Calculated properties

- gas-phase ion-pair formation e⁻ + AlCl(NEt2) → AlCl⁻ + NEt2⁺ (rearranged) + e⁻: CCSD(T)//ωB97X-D3(BJ) (remark: not checked against measurements) thermodynamic energy threshold E$_{thr}$ at 0 K 6.86 eV
- gas-phase dissociative electron attachment e⁻ + SnCl4(NHMe2) → SnCl3(NHMe2)⁻ + Cl: B2GP-PLYP-D3(BJ)//ωB97X-D3(BJ) (remark: not checked against measurements) thermodynamic energy threshold E$_{thr}$ at 0 K -0.11 eV
- the gas-phase dissociative electron attachment e⁻ + BrF5 → BrF4 + F⁻: r2SCAN-D4//ωB97X-D3(BJ) (remark: not checked against measurements) thermodynamic energy threshold E$_{thr}$ at 0 K -0.92 eV
- the gas-phase dissociative ionization e⁻ + Zn(OMe)2 → Zn(OMe) + OCH3⁺ (rearranged) + 2 e⁻: CCSD(T)//ωB97X-D3(BJ) (remark: not checked against measurements) thermodynamic energy threshold E$_{thr}$ at 0 K 10.86 eV
- gas-phase ion-pair formation e⁻ + AcOtBu → (CH3)3COC(O)CH2⁺ (rearranged) + H⁻ + e⁻, parent molecule: tert-butyl acetate: B2GP-PLYP-D3(BJ)//ωB97X-D3(BJ) (remark: not checked against measurements) thermodynamic energy threshold E$_{thr}$ at 0 K 11.49 eV
- gas-phase ion-pair formation e⁻ + InCl3(thf) → InCl3⁻ + THF⁺ + e⁻, thf: tetrahydrofuran: PBE0-D3(BJ)//ωB97X-D3(BJ) (remark: not checked against measurements) thermodynamic energy threshold E$_{thr}$ at 0 K 7.72 eV
- gas-phase dissociative electron attachment e⁻ + HfMe4 → HfMe3 + CH3⁻: PBE0-D3(BJ)//ωB97X-D3(BJ) (remark: not checked against measurements) thermodynamic energy threshold E$_{thr}$ at 0 K 3.50 eV
- gas-phase ion-pair formation e⁻ + SnMe3(SiH3) → SnMe2(SiH3)⁺ + CH3⁻ + e⁻: B2GP-PLYP-D3(BJ)//ωB97X-D3(BJ) (remark: not checked against measurements) thermodynamic energy threshold E$_{thr}$ at 0 K 9.27 eV
- gas-phase dissociative electron attachment e⁻ + CF3COMe → CH3C(O)CF2 + F⁻, parent molecule: 1,1,1-trifluoroacetone: CCSD(T)//ωB97X-D3(BJ) (remark: not checked against measurements) thermodynamic energy threshold E$_{thr}$ at 0 K 1.69 eV
- the gas-phase dissociative ionization e⁻ + Zr(NMe2)2(OH) → Zr(NMe2)(OH)⁺ + NMe2 + 2 e⁻: B2GP-PLYP-D3(BJ)//ωB97X-D3(BJ) (remark: not checked against measurements) thermodynamic energy threshold E$_{thr}$ at 0 K 9.66 eV
- gas-phase dissociative electron attachment e⁻ + GaH2(SMe) → GaH2 + SMe⁻: r2SCAN-D4//ωB97X-D3(BJ) (remark: not checked against measurements) thermodynamic energy threshold E$_{thr}$ at 0 K 1.77 eV
- dissociative electron capture by Ag(PF$_3$) in the gas phase to form Ag⁻ and PF$_3$: CCSD(T)//ωB97X-D3(BJ) (remark: not checked against measurements) thermodynamic energy threshold E$_{thr}$ at 0 K -1.23 eV
- gas-phase dissociative electron attachment e⁻ + nacnac → CH3NC(CH3)CHCCH3⁻ + NMe, parent molecule: the neutral radical of the N,N'-dimethyl-2,4-pentanediiminato ligand: r2SCAN-D4//ωB97X-D3(BJ) (remark: not checked against measurements) thermodynamic energy threshold E$_{thr}$ at 0 K 2.90 eV
- gas-phase reaction e + AlH(NH$_3$) → NH$_3$⁺ + AlH + 2e: CCSD(T)//ωB97X-D3(BJ) (remark: not checked against measurements) thermodynamic energy threshold E$_{thr}$ at 0 K 10.65 eV
- gas-phase dissociative electron attachment e⁻ + InH2(NHtBu) → InH(NHtBu)⁻ + H: B2GP-PLYP-D3(BJ)//ωB97X-D3(BJ) (remark: not checked against measurements) thermodynamic energy threshold E$_{thr}$ at 0 K 1.38 eV
- the gas-phase dissociative electron attachment e⁻ + MoCp2(OH) → MoCp2 + OH⁻: B2GP-PLYP-D3(BJ)//ωB97X-D3(BJ) (remark: not checked against measurements) thermodynamic energy threshold E$_{thr}$ at 0 K 1.49 eV
- gas-phase dissociative electron attachment e⁻ + Si(allyl)(OMe)3 → Si(allyl)(OMe)2 + OCH3⁻: ωB97M-V//ωB97X-D3(BJ) (remark: not checked against measurements) thermodynamic energy threshold E$_{thr}$ at 0 K 3.56 eV
- the gas-phase dissociative ionization e⁻ + InCl2(dmae) → InCl(dmae) + Cl⁺ + 2 e⁻, dmae: 2-dimethylaminoethoxo: B2GP-PLYP-D3(BJ)//ωB97X-D3(BJ) (remark: not checked against measurements) thermodynamic energy threshold E$_{thr}$ at 0 K 16.91 eV
- gas-phase electron-impact dissociative ionization e + GeF$_2$Cl$_2$ → GeFCl$_2$⁺ + F + 2e: PBE0-D3(BJ)//ωB97X-D3(BJ) (remark: not checked against measurements) thermodynamic energy threshold E$_{thr}$ at 0 K 13.90 eV
- PF₃⁺ + IrCl(PF₃) + 2e⁻ fragmentation channel of gas-phase IrCl(PF₃)₂ under electron impact: r2SCAN-D4//ωB97X-D3(BJ) (remark: not checked against measurements; includes a large, rough spin-orbit shift) thermodynamic energy threshold E$_{thr}$ at 0 K 13.88 eV
- H⁻ + N$_2$H⁺ ion-pair channel of gas-phase N$_2$H$_2$ under electron impact, parent molecule: diazene: CCSD(T)//ωB97X-D3(BJ) (remark: not checked against measurements) thermodynamic energy threshold E$_{thr}$ at 0 K 10.12 eV
- the gas-phase dissociative ionization e⁻ + GaFCl2 → GaCl2 + F⁺ + 2 e⁻: CCSD(T)//ωB97X-D3(BJ) (remark: not checked against measurements) thermodynamic energy threshold E$_{thr}$ at 0 K 22.61 eV
- gas-phase DEA channel Ba(OH)$_2$ + e⁻ → Ba(OH)⁻ + OH: ωB97M-V//ωB97X-D3(BJ) (remark: not checked against measurements) thermodynamic energy threshold E$_{thr}$ at 0 K 3.92 eV
- process SO$_2$F(g) + e⁻ → SO$_2$(g) + F⁺(g) + 2e⁻: r2SCAN-D4//ωB97X-D3(BJ) (remark: not checked against measurements) thermodynamic energy threshold E$_{thr}$ at 0 K 19.69 eV